Calculated properties

A sheet of WMoS3Se (Cm) (2 layers) was studied in rev-vdW-DF2 (remark: doubtful), where its E_vac − E_VBM equals 5.85 eV. The (10-10) surface plane of cobalt aluminide (CoAl) (P6_3/mmc) (film thickness 7.0 Å) was studied in GGA-PBE (remark: doubtful: the cells may differ in a second way, such as a distortion that only some of them made, so their differences needn't come from the stated change), where its density of states within about 0.4 eV of the Fermi energy equals 0.930 states/eV per atom, its spin polarization P close to the Fermi level equals -24.07 % and its maximum atom-resolved spin moment equals 0.674 μB.